With LDA, we obtain for C10H6Te2 in P-1 (-3.6% biaxial strain in the (001) plane, other dimensions held) a calculated smallest valence-to-conduction band gap at the same k-point of 2.047 eV.
With PET-OMat-S (machine-learned potential), we obtain for Ca₂Pt₄AgSb₃ in P4̄m2 a V/N of 22.4 Å^3/atom.
Calculations on cubic perovskite PbVO₃ with PBEsol yield a density of states N(E) averaged over approximately EF ± 0.2 eV of 0.362 states/eV per atom and a spin polarization P close to the Fermi level of 17.00 %.
Calculations on Si₅Ge₃C₂ in Cm with GFN1-xTB (tight binding) yield a calculated Eg of 0.00 eV.